When ordered Sb2Se0.5Te2.5(0 1 0) surface in Cm, No. 8 (6.3-Å-thick slab) is calculated with PBE, the VBM depth below vacuum is 4.72 eV.
We ran LDA (VWN) on a sheet of BiSbTe2Se in R3m (2 layers) and found that its theoretical band gap is 0.39 eV.